DFT results

r2SCAN+D4 gives the (110) surface of BeCN2 (I-42d) (10.9 Å film) an electron affinity χ of 1.95 eV.

HSEsol predicts that the GaAl2As3(110) surface (Cmc21, no. 36) (t_film = 12.0 Å) has an electron affinity χ of 3.69 eV.

GGA-PBEsol gives a sheet of WSSe an electron affinity χ of 3.68 eV.

r2SCAN+rVV10 gives the CsVSSe2(010) surface (P-1, no. 2) (t_film = 6.6 Å) an electron affinity χ of 4.13 eV.

EV93 predicts that a 2D slab of PtTeSe4 (C2/m, no. 12) (1-layer-thick film) has an electron affinity χ of 4.13 eV.

MVS gives the Pb3Sn2Se2Te3(100) surface (C2/m, no. 12) (t_film = 12.8 Å) an electron affinity χ of 3.82 eV.

GGA-PBEsol gives the (001) surface of BiRhO3 (Pnma) (8.0 Å film) an electron affinity χ of 4.03 eV.

rev-vdW-DF2 gives a 2D slab of Sn2S3Se (C2/m, no. 12) (1-layer-thick film) an electron affinity χ of 5.51 eV.

r2SCAN meta-GGA predicts that the Ag6TeO6(11-20) surface (R-3, no. 148) (t_film = 5.1 Å) has an electron affinity χ of 4.86 eV.

GGA-PBEsol predicts that the InGa4As3Sb2(11-20) surface (R3m, no. 160) (t_film = 4.2 Å) has an electron affinity χ of 3.81 eV.

HSE06 hybrid DFT gives the (001) surface of Tl2HgBr4 (C2/m) (7.7 Å film) an electron affinity χ of 2.89 eV.

r2SCAN+rVV10 gives the (110) surface of Zr2Pt2GaBi (I-42d) (11.2 Å film) an electron affinity χ of 4.02 eV.

HISS predicts that the (10-10) surface of CsVMo2O8 (P-3m1) (9.8 Å film) has an electron affinity χ of 3.31 eV.

DFT-LDA predicts that the KBiSSe(11-20) surface (R3m, no. 160) (t_film = 10.4 Å) has an electron affinity χ of 3.41 eV.

GGA-PBEsol gives the Sr2YTaO6(010) surface (P21/c, no. 14) (t_film = 8.8 Å) an electron affinity χ of 2.15 eV.

HSEsol predicts that chlorine on the bromine site (next to 1 Ca and 2 Pb) in a sheet of Ca2PbBr6 (site fraction 1/18) has an electron affinity χ of 3.34 eV.